DFT results

[HSE06 hybrid DFT] ZrTaNbN (No. 129): volume = 15.3 Å³/atom
[r2SCAN meta-GGA] Ti7Cr6 (R-3m): volume = 14.2 Å³/atom
[r2SCAN meta-GGA] TaNbNi (Fddd): volume = 15.5 Å³/atom
[DFT (PBEsol)] Sc6IrAs2 (No. 189): volume = 19.6 Å³/atom
[SevenNet-l3i5 (machine-learned potential)] Nb3MoCo2Cu2 (P4mm): volume = 14.3 Å³/atom
[r2SCAN meta-GGA] ordered Cs0.2Rb0.8Br (No. 71): volume = 43.1 Å³/atom
[r2SCAN+SOC] Sc2HfGa (P4/mmm): volume = 20.9 Å³/atom
[PET-OMAD-S (machine-learned potential)] CaMgGa2 (No. 225): volume = 20.4 Å³/atom
[r2SCAN meta-GGA] TiPdAl (No. 194): volume = 15.2 Å³/atom
[PET-OMat-S (machine-learned potential)] Ca2Mg3Ir (No. 194): volume = 23.5 Å³/atom
[r2SCAN meta-GGA] Al8C2S7O (No. 8): volume = 18.6 Å³/atom
[DFT (PBEsol)] Ca3Nb3Ir6Al2Zn (No. 22): volume = 18.9 Å³/atom
[DFT (PBEsol)] CrMn2Ni5 (I4/mmm) (remark: doubtful): volume = 10.9 Å³/atom
[r2SCAN+D3(BJ)] PtPd3Se8 (C2/m): volume = 20.0 Å³/atom
[PET-OMat-S (machine-learned potential)] NbP2 (niobium diphosphide) (No. 12): volume = 16.3 Å³/atom
[DFT (PBEsol)] ordered Hf4.5Ti1.5Ga2N (No. 107): volume = 17.0 Å³/atom